hexagonal RuWB4 [P-6m2] by r2SCAN meta-GGA -> shear modulus 223 GPa, E 540 GPa
triclinic TcY6CaSi8O28 [P1] by r2SCAN meta-GGA -> bulk modulus K 108 GPa
triclinic TiSO6H2 [P-1] by GW (G₀W₀@r2SCAN) -> calculated VBM–CBM gap 5.82 eV
orthorhombic TaNd2LaO7 [Cmcm] by HSE06 hybrid DFT -> V/N 14.5 A^3/atom
triclinic LaScB2O6 [P-1] by r2SCAN meta-GGA -> optical permittivity ε_opt 3.50, min ω_opt(Γ) 82 cm^-1, maximum zone-center phonon frequency with LO-TO splitting 1398 cm^-1
hP12-WB2, (20-23) facet by r2SCAN meta-GGA -> specific surface energy 2.60 J/m^2
PbHf3Si4O16 [P-4m2] by r2SCAN+rVV10 -> formation energy per atom -3.13 eV per atom
triclinic Ta9Zr4C11 [P-1] by r2SCAN meta-GGA -> formation energy per atom -0.83 eV per atom
hexagonal IrOs3Er2 [P63/mmc] by r2SCAN meta-GGA (remark: 4f moments left out) -> magnetization M 0.00 μB per atom
tetragonal Ag2Tb5Sb [I4/mcm], (112) facet by r2SCAN+rVV10 -> E_vac − EF 3.12 eV
tetragonal CdMgSi2As4 [I-4] by r2SCAN+rVV10 -> formation energy per atom -0.30 eV per atom
Mg5RhPd5Bi [P4/nmm], (001) surface by r2SCAN meta-GGA -> E_vac − EF 4.07 eV